DFT results

crystal & space group & case & theory & result \\
\hline
PtHfSe4 & C2/m, #12 & freestanding sheet, 2 layers & HSE06@PBE & electron affinity (EA) 4.57 eV \\
Ta2Zr3C5 & C2/m, #12 & tungsten substitutional on zirconium (W_Zr) (site 2 of 2), 1 in 9 & r²SCAN+SOC & electronic density of states near the Fermi level (within about 0.4 eV) 0.246 states/eV per atom \\
NbTaSc2O8 & P1, #1 & - & DFT-LDA & volume per atom 10.4 Å³/atom \\
B6PN5 & P31m, #157 & - & DFT-LDA & harmonic mean of the directional hole effective masses 0.673 m₀ \\